Compound	Case	Functional	Remark	Result
near-interface V_Ge in a SiO2/Si0.75Ge0.25(001) stack (Si0.75Ge0.25 strained to the Si lattice)	6.3 Å into the Si0.75Ge0.25 from interface 1, at a site bonded to 1 Ge + 3 Si	DFT-HSE06	one site in one model; this method missed its lab check	energy of the 0/-1 transition level relative to the valence-band edge of Si0.75Ge0.25 0.37 eV; E_CBM(Si0.75Ge0.25) − ε(0/-1) 0.55 eV; thermodynamic charge-state transition energy (0/-1) measured from the valence band top of amorphous SiO2 4.09 eV; CTL (0/-1) depth below the a-SiO2 CBM 3.38 eV
Si vacancy near the pseudomorphic Si0.75Ge0.25/Si(001) interface	3.4 Å into the Si from interface 1, at a site bonded to 4 Si	HISS	one site in one model; the same calculation in HSE06 missed its lab check	energy of the -1/-2 transition level relative to the valence-band edge of Si0.75Ge0.25 0.93 eV
Si dangling bond (backed by two Ge and one Si) with Al in place of the Si near the interface of HfO2/SiO2 on Si0.75Ge0.25(001) strained to Si	0.6 Å into the Si0.75Ge0.25 from interface 4, the lower (001) face of Si0.75Ge0.25 against SiO2	TASK	one site in one model; one charge is only metastable; the same calculation in HSE06 missed its lab check	energy of the 0/-1 transition level relative to the valence-band edge of Si0.75Ge0.25 1.00 eV